Relaxed structures from a DFT study of interstitial Li at the Si core of the basal 90° Shockley partial in SiC (P63mc)

They can include metastable forms and reference structures, such as a clean host or a free molecule. Learned potentials proposed many of the starting structures, and made any amorphous part.

The defect in the dipole's cell (C448LiSi448, net moment 1 μB), relaxed in r2SCAN:
897
Lattice="19.5304 -20.1947 -1.4829 17.7455 20.1947 1.5496 0 0 12.3107" pbc="T T T"
C 7.012 -2.982 -0.081
Si 5.335 -2.255 -0.096
C 19.123 -17.962 -0.007
Si 20.918 -17.341 -0.016
C 15.727 -15.375 0.013
C 20.996 -15.447 0.003
Si 17.491 -14.773 0.011
Si 22.786 -14.826 0.004
C 17.514 -12.888 0.024
C 22.82 -12.922 0.026
Si 15.745 -12.265 0.025
Si 21.047 -12.284 0.026
Si 26.391 -12.316 0.046
C 10.429 -10.419 0.026
C 15.738 -10.389 0.037
C 21.051 -10.391 0.04
C 26.397 -10.4 0.05
Si 13.963 -9.776 0.038
Si 19.271 -9.756 0.042
Si 24.614 -9.755 0.046
C 8.646 -7.956 0.006
Si 10.418 -7.359 0.038
Si 6.934 -4.856 -0.03
Si 28.138 -4.622 0.017
C 33.74 -2.802 0.034
C 28.071 -2.693 -0.037
Si 31.991 -2.167 0.028
Si 26.144 -2.103 0.045
C 13.938 -7.898 0.052
C 19.244 -7.862 0.056
C 24.602 -7.842 0.055
C 29.967 -7.821 0.054
Si 15.692 -7.256 0.059
Si 21.015 -7.232 0.057
Si 26.382 -7.194 0.055
C 10.41 -5.51 0.062
C 15.638 -5.373 0.079
C 20.957 -5.342 0.071
C 26.352 -5.283 0.057
C 31.792 -5.282 0.057
Si 12.135 -4.819 0.082
Si 17.385 -4.726 0.079
Si 22.724 -4.697 0.071
C 12.081 -2.933 0.127
C 17.27 -2.834 0.096
C 22.605 -2.804 0.085
Si 15.476 -2.217 0.113
Si 20.781 -2.188 0.089
C 15.25 -0.332 0.139
C 20.566 -0.304 0.102
C 25.751 -0.252 0.11
C 32.182 -0.223 0.069
Si 18.763 0.323 0.105
Si 24.001 0.355 0.097
Si 10.319 -2.408 0.155
Si 13.425 0.28 0.191
Li 30.238 -0.755 0.404
C 9.897 -0.575 0.453
C 8.31 -0.56 1.105
Si 7.89 -2.393 1.444
C 2.939 -0.318 1.43
C 28.419 -0.235 1.414
Si 4.766 0.292 1.376
C 4.947 2.183 1.44
Si 6.785 2.767 1.443
Si 18.279 -17.317 1.54
C 23.666 -15.471 1.539
C 18.349 -15.428 1.548
Si 20.127 -14.805 1.547
Si 7.766 -7.354 1.538
C 7.778 -5.498 1.523
C 4.439 -2.878 1.455
Si 2.718 -2.214 1.464
C 34.906 -0.28 1.545
Si 36.707 0.342 1.533
Si 28.188 2.995 1.533
C 6.826 4.676 1.498
Si 10.428 10.44 1.545
C 15.798 12.314 1.538
C 21.1 12.28 1.536
Si 17.584 12.933 1.534
Si 22.872 12.883 1.537
Si 12.231 12.991 1.543
C 17.643 14.827 1.518
C 22.908 14.76 1.515
Si 14.093 15.488 1.525
Si 19.436 15.452 1.51
C 19.556 17.349 1.483
Si 17.815 17.999 1.493
Si 14.855 -14.749 1.555
C 14.866 -12.875 1.564
C 20.16 -12.908 1.563
C 25.492 -12.947 1.579
Si 13.094 -12.268 1.564
Si 18.392 -12.272 1.567
Si 23.715 -12.297 1.57
C 13.088 -10.403 1.573
C 18.39 -10.387 1.58
C 23.722 -10.394 1.582
Si 11.312 -9.808 1.568
Si 16.614 -9.759 1.581
Si 21.939 -9.756 1.582
Si 27.288 -9.751 1.592
C 11.299 -7.946 1.577
C 16.584 -7.872 1.595
C 21.919 -7.854 1.594
C 27.287 -7.825 1.594
Si 13.05 -7.297 1.593
Si 18.347 -7.241 1.598
Si 23.696 -7.217 1.596
Si 29.069 -7.173 1.59
C 13.015 -5.424 1.617
C 18.287 -5.354 1.614
C 23.65 -5.319 1.607
C 29.06 -5.234 1.581
Si 9.54 -4.92 1.602
Si 14.747 -4.751 1.623
Si 20.044 -4.715 1.613
Si 25.427 -4.661 1.608
Si 30.866 -4.602 1.58
C 19.923 -2.823 1.626
C 25.332 -2.758 1.627
C 30.876 -2.613 1.562
Si 18.117 -2.201 1.635
Si 23.469 -2.163 1.627
Si 34.681 -2.171 1.567
Si 28.809 -2.111 1.576
C 17.912 -0.316 1.646
Si 21.416 0.334 1.643
Si 26.63 0.393 1.625
C 10.512 2.085 1.648
C 15.937 2.204 1.638
C 21.252 2.226 1.617
C 26.485 2.289 1.582
C 31.678 2.418 1.559
Si 12.305 2.771 1.643
Si 17.701 2.838 1.622
Si 22.995 2.867 1.608
Si 33.432 2.952 1.555
C 12.239 4.674 1.6
C 17.616 4.727 1.597
C 22.927 4.752 1.589
C 28.189 4.849 1.552
Si 8.631 5.287 1.562
Si 14.023 5.334 1.596
Si 19.382 5.363 1.59
Si 24.673 5.413 1.582
Si 29.953 5.456 1.559
C 8.639 7.22 1.555
C 13.993 7.243 1.575
C 19.34 7.257 1.573
C 24.648 7.287 1.572
C 29.957 7.323 1.57
Si 12.205 7.867 1.569
Si 17.56 7.88 1.572
Si 22.873 7.886 1.57
Si 28.181 7.917 1.569
C 12.205 9.783 1.553
C 17.55 9.773 1.556
C 22.858 9.76 1.558
Si 15.776 10.411 1.553
Si 21.091 10.393 1.554
Si 26.397 10.375 1.564
C 9.556 -3.089 1.666
C 14.646 -2.858 1.651
Si 12.864 -2.259 1.675
C 23.219 -0.286 1.659
Si 16.102 0.31 1.667
Si 31.565 0.591 1.729
C 12.575 -0.376 1.757
Si 10.705 0.185 1.891
Si 7.495 0.206 2.752
Si 29.408 0.575 2.767
C 5.624 -0.361 2.886
Si 6.934 -4.856 3.048
C 7.012 -2.982 2.997
Si 5.335 -2.255 2.982
Si 2.087 0.323 2.98
C 7.69 2.104 2.972
C 2.255 2.215 3
C 29.063 2.386 3.043
Si 4.067 2.827 2.988
Si 5.937 5.332 3.038
Si 22.071 15.419 3.046
C 16.899 17.367 3.038
C 19.128 -17.964 3.076
Si 20.921 -17.341 3.065
C 15.706 -15.411 3.089
C 20.997 -15.448 3.082
Si 17.478 -14.791 3.089
Si 22.787 -14.826 3.084
C 17.507 -12.899 3.101
C 22.82 -12.922 3.105
Si 15.743 -12.266 3.106
Si 21.047 -12.284 3.105
Si 26.391 -12.316 3.124
C 10.428 -10.419 3.103
C 15.738 -10.389 3.117
C 21.051 -10.39 3.119
C 26.397 -10.399 3.128
Si 13.962 -9.776 3.116
Si 19.272 -9.756 3.122
Si 24.614 -9.754 3.124
C 8.646 -7.956 3.083
C 13.938 -7.898 3.13
C 19.244 -7.862 3.135
C 24.604 -7.841 3.133
C 29.967 -7.821 3.13
Si 10.418 -7.359 3.116
Si 15.692 -7.256 3.137
Si 21.015 -7.232 3.136
Si 26.384 -7.193 3.136
C 10.409 -5.51 3.139
C 20.957 -5.342 3.149
C 26.357 -5.282 3.145
C 31.793 -5.281 3.104
Si 28.145 -4.623 3.144
C 33.725 -2.799 3.091
Si 31.957 -2.102 3.104
C 32.383 -0.241 3.147
Si 34.127 0.366 3.111
C 23.888 2.249 3.144
C 34.248 2.261 3.093
Si 9.548 2.693 3.139
Si 25.608 2.917 3.127
Si 30.808 3.013 3.097
C 9.532 4.627 3.118
C 14.936 4.713 3.14
C 20.278 4.735 3.131
C 25.565 4.794 3.109
C 30.831 4.861 3.106
Si 11.323 5.298 3.13
Si 16.711 5.355 3.133
Si 22.036 5.374 3.124
Si 27.312 5.449 3.097
C 11.312 7.223 3.109
C 16.671 7.254 3.113
C 21.998 7.261 3.11
C 27.3 7.314 3.105
Si 9.532 7.866 3.095
Si 14.885 7.876 3.111
Si 20.222 7.88 3.109
Si 25.525 7.902 3.107
C 9.536 9.79 3.083
C 14.88 9.778 3.094
C 20.208 9.765 3.095
C 25.513 9.765 3.103
Si 13.103 10.423 3.089
Si 18.439 10.403 3.092
Si 23.74 10.379 3.095
C 13.122 12.34 3.076
C 18.457 12.3 3.075
C 23.739 12.254 3.08
Si 14.918 12.95 3.074
Si 20.235 12.916 3.072
C 14.972 14.848 3.061
C 20.289 14.806 3.052
Si 16.779 15.468 3.055
C 15.638 -5.374 3.157
Si 12.135 -4.819 3.16
Si 17.385 -4.726 3.157
Si 22.724 -4.698 3.15
C 12.081 -2.934 3.205
C 17.269 -2.835 3.174
C 22.605 -2.806 3.164
C 28.082 -2.692 3.171
Si 10.318 -2.409 3.233
Si 15.476 -2.218 3.19
Si 20.781 -2.19 3.165
Si 26.192 -2.104 3.192
C 15.249 -0.332 3.216
C 20.565 -0.307 3.174
C 25.948 -0.228 3.242
Si 18.763 0.322 3.18
Si 24.088 0.364 3.192
C 13.245 2.172 3.193
C 18.605 2.215 3.162
Si 15.019 2.82 3.173
Si 20.36 2.848 3.151
Si 13.425 0.28 3.268
C 9.896 -0.575 3.531
C 8.309 -0.56 4.182
C 4.44 -2.878 4.533
Si 7.89 -2.393 4.522
Si 2.718 -2.214 4.542
C 2.939 -0.318 4.51
C 29.704 -0.205 4.455
Si 4.766 0.292 4.455
C 4.947 2.183 4.518
Si 6.785 2.767 4.521
Si 18.263 -17.326 4.615
C 23.666 -15.471 4.618
C 18.34 -15.436 4.625
Si 14.842 -14.77 4.63
Si 20.121 -14.809 4.624
C 14.862 -12.888 4.64
C 20.156 -12.911 4.64
Si 13.094 -12.269 4.642
Si 18.388 -12.278 4.644
Si 23.716 -12.296 4.649
Si 11.312 -9.809 4.646
Si 7.766 -7.355 4.616
C 7.778 -5.498 4.601
C 31.002 -2.756 4.642
Si 34.676 -2.176 4.636
Si 29.212 -2.05 4.61
C 34.937 -0.285 4.646
Si 36.721 0.338 4.626
Si 31.485 0.393 4.636
C 31.616 2.291 4.623
Si 33.389 2.897 4.631
Si 28.195 2.986 4.609
C 6.826 4.676 4.576
C 28.195 4.847 4.623
Si 8.632 5.287 4.639
Si 24.677 5.408 4.649
Si 29.954 5.461 4.645
C 8.639 7.22 4.633
C 24.649 7.284 4.643
Si 12.205 7.867 4.646
Si 17.56 7.88 4.649
Si 22.874 7.884 4.646
Si 28.181 7.917 4.646
C 12.205 9.783 4.629
C 17.55 9.773 4.633
C 22.859 9.759 4.636
Si 10.428 10.44 4.621
Si 15.776 10.411 4.63
Si 21.091 10.392 4.631
Si 26.397 10.375 4.641
C 15.798 12.314 4.614
C 21.1 12.28 4.614
Si 17.584 12.932 4.611
Si 22.872 12.882 4.614
Si 12.231 12.993 4.605
C 17.644 14.825 4.594
C 22.908 14.76 4.593
Si 14.09 15.499 4.593
Si 19.436 15.451 4.587
C 19.559 17.349 4.561
Si 17.819 17.999 4.571
C 18.022 19.895 4.554
C 25.492 -12.947 4.657
C 13.089 -10.403 4.652
C 18.389 -10.391 4.657
C 23.723 -10.392 4.661
Si 16.613 -9.76 4.659
Si 21.94 -9.756 4.661
Si 27.289 -9.75 4.67
C 11.3 -7.947 4.655
C 16.584 -7.872 4.674
C 21.92 -7.854 4.673
C 27.291 -7.824 4.673
Si 13.05 -7.297 4.671
Si 18.346 -7.241 4.676
Si 23.697 -7.215 4.675
Si 29.076 -7.177 4.673
C 13.014 -5.424 4.695
C 18.286 -5.355 4.692
C 23.65 -5.319 4.686
C 29.089 -5.249 4.667
Si 9.54 -4.92 4.68
Si 14.747 -4.751 4.7
Si 20.044 -4.715 4.691
Si 25.425 -4.655 4.69
Si 30.92 -4.653 4.658
C 9.556 -3.089 4.744
C 14.646 -2.858 4.728
C 19.922 -2.823 4.703
C 25.318 -2.759 4.713
Si 18.117 -2.201 4.712
Si 23.467 -2.162 4.706
C 17.911 -0.316 4.721
C 23.225 -0.285 4.711
Si 16.101 0.31 4.744
Si 21.42 0.334 4.704
C 10.512 2.085 4.725
C 15.937 2.204 4.714
C 21.255 2.226 4.688
C 26.458 2.364 4.679
Si 12.305 2.771 4.72
Si 17.701 2.838 4.698
Si 22.999 2.867 4.682
C 12.239 4.674 4.678
C 17.615 4.727 4.674
C 22.928 4.752 4.662
Si 14.022 5.334 4.674
Si 19.382 5.364 4.667
C 13.993 7.243 4.652
C 19.34 7.257 4.65
C 29.957 7.327 4.652
Si 12.864 -2.259 4.753
C 12.575 -0.376 4.835
Si 26.662 0.511 4.88
Si 10.705 0.185 4.968
Si 7.495 0.206 5.831
C 5.623 -0.361 5.965
Si 28.816 0.53 5.979
Si 20.914 -17.344 6.141
Si 6.934 -4.856 6.125
C 7.012 -2.982 6.075
Si 5.335 -2.256 6.06
Si 2.089 0.322 6.063
C 7.69 2.104 6.05
C 2.255 2.214 6.081
C 29.031 2.385 6.138
Si 4.067 2.826 6.067
Si 5.937 5.332 6.117
C 13.12 12.342 6.147
Si 20.234 12.916 6.149
Si 14.916 12.951 6.149
C 14.97 14.848 6.133
C 20.289 14.806 6.13
Si 22.071 15.419 6.124
Si 16.777 15.467 6.13
C 16.899 17.364 6.111
C 19.117 -17.967 6.151
C 20.993 -15.45 6.159
C 15.699 -15.42 6.166
Si 17.471 -14.797 6.166
Si 22.784 -14.827 6.16
C 17.504 -12.904 6.179
C 22.818 -12.922 6.182
Si 15.74 -12.272 6.181
Si 21.045 -12.286 6.182
Si 26.391 -12.316 6.202
C 10.429 -10.42 6.18
C 15.737 -10.393 6.194
C 21.051 -10.391 6.196
C 26.398 -10.399 6.206
Si 13.962 -9.777 6.193
Si 19.271 -9.758 6.198
Si 24.618 -9.75 6.202
C 8.646 -7.957 6.161
C 13.938 -7.899 6.208
C 19.244 -7.863 6.212
C 24.611 -7.833 6.211
C 29.971 -7.828 6.21
Si 10.418 -7.36 6.193
Si 15.692 -7.256 6.215
Si 21.015 -7.232 6.214
Si 26.394 -7.18 6.212
C 10.409 -5.51 6.217
C 15.638 -5.374 6.235
C 20.957 -5.342 6.227
C 26.376 -5.258 6.218
C 31.81 -5.314 6.196
Si 12.135 -4.819 6.238
Si 17.384 -4.726 6.234
Si 22.724 -4.696 6.227
Si 28.173 -4.571 6.196
C 22.601 -2.804 6.239
C 33.741 -2.807 6.177
C 28.169 -2.589 6.172
Si 20.779 -2.188 6.241
Si 26.2 -2.068 6.244
Si 31.973 -2.145 6.18
C 20.567 -0.305 6.242
C 32.28 -0.26 6.171
Si 34.068 0.356 6.168
C 18.604 2.216 6.237
C 34.226 2.247 6.169
C 23.87 2.253 6.223
Si 9.548 2.693 6.217
Si 15.019 2.82 6.25
Si 20.359 2.848 6.225
Si 30.779 2.946 6.164
Si 25.582 2.952 6.213
C 9.532 4.627 6.196
C 14.937 4.712 6.217
C 20.278 4.736 6.207
C 25.554 4.818 6.192
C 30.823 4.82 6.176
Si 11.324 5.298 6.208
Si 16.711 5.355 6.21
Si 22.036 5.375 6.199
Si 27.31 5.448 6.17
C 11.313 7.223 6.187
C 16.672 7.255 6.191
C 21.999 7.263 6.186
C 27.3 7.314 6.181
Si 9.533 7.866 6.172
Si 14.885 7.876 6.188
Si 20.223 7.88 6.186
Si 25.524 7.901 6.182
C 9.537 9.789 6.161
C 14.88 9.778 6.171
C 20.208 9.765 6.172
C 25.512 9.764 6.179
Si 13.103 10.424 6.164
Si 18.439 10.403 6.169
Si 23.739 10.379 6.173
C 18.457 12.3 6.153
C 23.739 12.254 6.158
C 12.081 -2.934 6.283
C 17.268 -2.834 6.251
Si 10.319 -2.409 6.311
Si 15.475 -2.217 6.267
C 15.249 -0.332 6.293
C 25.785 -0.232 6.334
Si 13.425 0.28 6.345
Si 18.764 0.323 6.252
Si 24.028 0.359 6.272
C 13.245 2.172 6.27
C 9.897 -0.575 6.609
C 8.31 -0.56 7.26
Si 4.766 0.292 7.535
C 4.439 -2.878 7.611
Si 7.89 -2.393 7.6
Si 2.716 -2.215 7.62
C 2.939 -0.319 7.591
C 29.657 -0.196 7.564
C 4.947 2.183 7.596
Si 6.785 2.767 7.599
C 19.558 17.348 7.638
Si 17.816 17.997 7.648
C 18.029 19.893 7.643
Si 18.256 -17.328 7.691
C 23.665 -15.472 7.694
C 18.337 -15.437 7.702
Si 14.839 -14.772 7.706
Si 20.118 -14.81 7.701
C 14.861 -12.89 7.718
C 20.155 -12.912 7.717
C 25.491 -12.947 7.734
Si 13.094 -12.271 7.717
Si 18.387 -12.279 7.72
Si 23.715 -12.296 7.725
C 13.088 -10.405 7.728
C 18.388 -10.392 7.734
C 23.724 -10.391 7.737
Si 11.312 -9.81 7.723
Si 16.613 -9.761 7.735
Si 21.941 -9.755 7.737
Si 27.29 -9.749 7.747
C 11.299 -7.947 7.733
C 21.922 -7.853 7.75
C 27.293 -7.822 7.749
Si 7.766 -7.355 7.694
Si 13.05 -7.298 7.748
Si 29.075 -7.172 7.744
C 7.778 -5.498 7.678
C 29.088 -5.236 7.735
Si 30.92 -4.658 7.734
C 31.001 -2.76 7.72
Si 34.673 -2.181 7.714
Si 29.209 -2.038 7.684
C 34.894 -0.287 7.712
Si 36.697 0.336 7.697
Si 31.42 0.389 7.679
C 31.602 2.278 7.7
Si 33.372 2.888 7.706
Si 28.172 2.997 7.689
C 6.826 4.676 7.653
C 22.923 4.757 7.74
C 28.188 4.856 7.707
Si 8.632 5.287 7.717
Si 19.383 5.363 7.744
Si 24.668 5.425 7.728
Si 29.953 5.448 7.715
C 8.639 7.219 7.71
C 13.994 7.243 7.73
C 19.341 7.257 7.728
C 24.645 7.296 7.722
C 29.958 7.319 7.727
Si 12.207 7.867 7.723
Si 17.561 7.88 7.727
Si 22.872 7.889 7.724
Si 28.182 7.916 7.722
C 12.207 9.782 7.706
C 17.55 9.773 7.711
C 22.857 9.762 7.713
Si 10.429 10.437 7.7
Si 15.776 10.411 7.707
Si 21.09 10.394 7.709
Si 26.397 10.373 7.719
C 15.797 12.314 7.691
C 21.099 12.281 7.692
Si 17.583 12.933 7.689
Si 22.871 12.883 7.692
Si 12.239 12.978 7.69
C 17.642 14.826 7.672
C 22.908 14.76 7.671
Si 14.098 15.489 7.674
Si 19.435 15.451 7.665
C 16.584 -7.873 7.75
Si 18.346 -7.241 7.753
Si 23.699 -7.212 7.751
C 13.014 -5.424 7.772
C 18.285 -5.354 7.769
C 23.654 -5.315 7.761
Si 9.54 -4.92 7.758
Si 14.747 -4.751 7.778
Si 20.043 -4.714 7.767
Si 25.432 -4.649 7.76
C 9.557 -3.089 7.821
C 14.647 -2.858 7.806
C 19.919 -2.822 7.778
C 25.331 -2.756 7.773
Si 12.864 -2.259 7.831
Si 18.115 -2.2 7.788
Si 23.466 -2.158 7.776
C 17.911 -0.315 7.796
C 23.179 -0.285 7.795
Si 16.102 0.31 7.82
Si 21.398 0.335 7.786
C 10.512 2.085 7.803
C 15.937 2.204 7.792
C 21.244 2.228 7.767
C 26.434 2.381 7.754
Si 12.306 2.771 7.798
Si 17.701 2.838 7.775
Si 22.986 2.871 7.757
C 12.239 4.674 7.755
C 17.616 4.727 7.752
Si 14.023 5.334 7.752
C 12.575 -0.376 7.913
Si 26.636 0.514 7.887
Si 10.706 0.185 8.046
Si 7.496 0.205 8.908
C 5.625 -0.362 9.042
Si 5.335 -2.256 9.137
Si 2.08 0.322 9.139
Si 28.79 0.522 9.073
C 7.691 2.104 9.128
Si 4.065 2.826 9.144
C 19.115 -17.966 9.226
Si 20.913 -17.343 9.216
C 15.699 -15.416 9.245
C 20.993 -15.45 9.235
Si 17.473 -14.794 9.244
Si 22.784 -14.827 9.237
C 8.646 -7.956 9.238
Si 6.934 -4.856 9.203
C 7.012 -2.982 9.152
C 28.154 -2.604 9.238
C 32.24 -0.258 9.241
Si 34.039 0.357 9.242
C 2.251 2.213 9.156
C 34.216 2.245 9.245
C 29.02 2.384 9.222
Si 30.77 2.944 9.235
Si 5.936 5.332 9.194
Si 27.303 5.462 9.245
Si 9.533 7.865 9.25
C 9.536 9.787 9.238
C 14.882 9.776 9.249
Si 13.105 10.42 9.244
Si 18.438 10.403 9.247
C 13.125 12.332 9.232
C 18.455 12.3 9.231
C 23.738 12.255 9.235
Si 14.918 12.948 9.229
Si 20.234 12.916 9.228
C 14.973 14.845 9.216
C 20.288 14.806 9.208
Si 22.07 15.419 9.202
Si 16.778 15.467 9.209
C 16.898 17.365 9.192
C 17.504 -12.902 9.258
C 22.819 -12.922 9.258
Si 15.74 -12.27 9.258
Si 21.046 -12.285 9.258
Si 26.391 -12.316 9.279
C 10.428 -10.42 9.259
C 15.737 -10.392 9.271
C 21.051 -10.391 9.272
C 26.398 -10.399 9.282
Si 13.962 -9.777 9.27
Si 19.271 -9.757 9.274
Si 24.617 -9.751 9.279
C 13.938 -7.899 9.285
C 19.244 -7.862 9.288
C 24.609 -7.835 9.288
C 29.97 -7.828 9.284
Si 10.418 -7.36 9.271
Si 15.692 -7.256 9.292
Si 21.014 -7.232 9.29
Si 26.392 -7.183 9.288
C 10.41 -5.51 9.295
C 15.638 -5.373 9.312
C 20.955 -5.342 9.303
C 26.373 -5.264 9.292
C 31.808 -5.315 9.276
Si 12.135 -4.819 9.315
Si 17.385 -4.725 9.312
Si 22.722 -4.697 9.301
Si 28.167 -4.582 9.266
C 17.27 -2.833 9.329
C 22.596 -2.806 9.31
C 33.734 -2.806 9.259
Si 15.476 -2.217 9.346
Si 20.775 -2.187 9.316
Si 26.187 -2.074 9.308
Si 31.964 -2.145 9.252
C 20.552 -0.305 9.326
Si 18.757 0.323 9.333
Si 24.006 0.361 9.334
C 13.246 2.172 9.348
C 18.602 2.216 9.317
C 23.857 2.255 9.298
Si 9.549 2.693 9.295
Si 15.02 2.82 9.328
Si 20.356 2.85 9.305
Si 25.56 2.971 9.275
C 9.532 4.627 9.274
C 14.937 4.712 9.295
C 20.278 4.737 9.286
C 25.546 4.833 9.268
C 30.821 4.818 9.253
Si 11.324 5.298 9.286
Si 16.712 5.354 9.288
Si 22.035 5.377 9.279
C 11.313 7.223 9.264
C 16.673 7.254 9.269
C 21.999 7.264 9.266
C 27.298 7.323 9.258
Si 14.887 7.875 9.266
Si 20.222 7.881 9.265
Si 25.521 7.904 9.262
C 20.207 9.766 9.25
C 25.511 9.766 9.259
Si 23.738 10.38 9.251
C 12.081 -2.934 9.361
Si 10.319 -2.409 9.388
C 15.252 -0.332 9.371
C 25.774 -0.236 9.378
Si 13.426 0.28 9.423
C 9.897 -0.575 9.686
C 8.311 -0.561 10.338
Si 4.766 0.292 10.61
C 4.439 -2.878 10.688
Si 7.89 -2.394 10.677
Si 2.717 -2.214 10.697
Si 29.172 -2.087 10.749
C 2.939 -0.319 10.664
C 29.636 -0.218 10.713
C 4.946 2.183 10.673
Si 6.785 2.767 10.676
Si 28.16 3.031 10.75
C 6.826 4.676 10.73
C 22.908 14.76 10.749
Si 19.435 15.452 10.744
C 19.555 17.35 10.717
Si 17.813 17.998 10.726
C 18.009 19.894 10.718
Si 18.267 -17.323 10.767
C 23.665 -15.471 10.772
C 18.343 -15.432 10.779
Si 14.845 -14.763 10.785
Si 20.123 -14.807 10.777
C 14.862 -12.884 10.796
C 20.158 -12.909 10.794
C 25.491 -12.947 10.811
Si 13.094 -12.268 10.795
Si 18.391 -12.273 10.796
Si 23.715 -12.297 10.802
C 13.088 -10.403 10.806
C 18.39 -10.387 10.81
C 23.723 -10.393 10.813
Si 11.312 -9.809 10.801
Si 16.613 -9.759 10.812
Si 21.939 -9.756 10.814
Si 27.288 -9.751 10.824
C 11.299 -7.947 10.811
C 16.584 -7.871 10.828
C 21.919 -7.855 10.826
C 27.289 -7.825 10.826
Si 7.766 -7.355 10.771
Si 13.05 -7.297 10.826
Si 18.347 -7.24 10.83
Si 23.695 -7.217 10.828
Si 29.074 -7.179 10.818
C 7.778 -5.498 10.756
C 13.015 -5.424 10.85
C 18.287 -5.354 10.847
C 23.645 -5.322 10.837
C 29.084 -5.251 10.805
Si 9.54 -4.92 10.835
Si 20.044 -4.713 10.846
Si 25.42 -4.662 10.83
Si 30.914 -4.661 10.81
C 25.302 -2.772 10.83
C 30.993 -2.758 10.802
Si 23.452 -2.16 10.846
Si 34.669 -2.176 10.789
C 34.863 -0.281 10.795
Si 36.684 0.339 10.776
Si 31.414 0.412 10.759
C 21.244 2.228 10.847
C 31.599 2.286 10.779
C 26.414 2.409 10.809
Si 22.987 2.871 10.839
Si 33.375 2.893 10.783
C 12.24 4.674 10.833
C 17.616 4.727 10.831
C 22.924 4.755 10.822
C 28.184 4.874 10.781
Si 8.631 5.287 10.795
Si 14.023 5.334 10.829
Si 19.382 5.363 10.823
Si 24.671 5.417 10.815
Si 29.954 5.455 10.79
C 8.639 7.219 10.788
C 13.994 7.243 10.808
C 19.341 7.257 10.807
C 24.647 7.291 10.806
C 29.958 7.323 10.803
Si 12.206 7.867 10.802
Si 17.56 7.88 10.805
Si 22.873 7.887 10.804
Si 28.181 7.916 10.801
C 12.207 9.782 10.786
C 17.55 9.773 10.789
C 22.857 9.761 10.792
Si 10.429 10.437 10.776
Si 15.776 10.41 10.786
Si 21.09 10.393 10.787
Si 26.397 10.374 10.797
C 15.797 12.314 10.772
C 21.099 12.281 10.77
Si 17.583 12.933 10.768
Si 22.871 12.883 10.77
Si 12.238 12.977 10.768
C 17.641 14.827 10.752
Si 14.095 15.489 10.753
Si 14.747 -4.75 10.856
C 9.557 -3.089 10.899
C 14.647 -2.858 10.884
C 19.923 -2.821 10.859
Si 12.864 -2.259 10.908
Si 18.117 -2.2 10.868
C 17.912 -0.315 10.879
C 23.172 -0.285 10.869
Si 16.102 0.31 10.901
Si 21.393 0.335 10.864
Si 26.548 0.547 10.905
C 10.512 2.086 10.881
C 15.937 2.204 10.871
Si 12.306 2.771 10.875
Si 17.701 2.838 10.855
C 12.576 -0.376 10.99
Si 10.706 0.185 11.124
Si 7.496 0.206 11.985
Si 28.583 0.621 11.991
C 5.624 -0.361 12.119
Si 2.084 0.323 12.212
C 7.691 2.104 12.205
C 2.253 2.214 12.232
Si 4.066 2.826 12.22
Si 34.032 0.374 12.342
C 34.226 2.258 12.324
C 29.019 2.395 12.286
Si 30.785 2.956 12.316
C 30.82 4.825 12.329
Si 5.937 5.332 12.271
Si 27.306 5.455 12.332
C 11.313 7.223 12.342
C 16.672 7.254 12.347
C 21.998 7.262 12.345
C 27.299 7.318 12.339
Si 9.533 7.866 12.328
Si 14.885 7.876 12.344
Si 20.222 7.88 12.343
Si 25.523 7.903 12.342
C 9.536 9.789 12.316
C 14.88 9.778 12.328
C 20.208 9.765 12.328
C 25.512 9.766 12.337
Si 13.103 10.423 12.325
Si 18.439 10.403 12.325
Si 23.739 10.38 12.329
C 13.12 12.342 12.315
C 18.456 12.3 12.309
C 23.739 12.254 12.313
Si 14.916 12.949 12.309
Si 20.235 12.916 12.305
C 14.969 14.848 12.297
C 20.289 14.806 12.286
Si 22.071 15.419 12.28
Si 16.776 15.469 12.289
C 16.892 17.369 12.272
C 13.245 2.172 12.426
C 18.604 2.215 12.396
C 23.867 2.251 12.381
Si 9.549 2.693 12.372
Si 15.02 2.82 12.406
Si 20.358 2.848 12.386
Si 25.584 2.939 12.37
C 9.532 4.627 12.351
C 14.937 4.712 12.373
C 20.278 4.735 12.366
C 25.555 4.809 12.359
Si 11.324 5.298 12.363
Si 16.711 5.355 12.366
Si 22.035 5.375 12.359
C 18.018 19.895 13.785
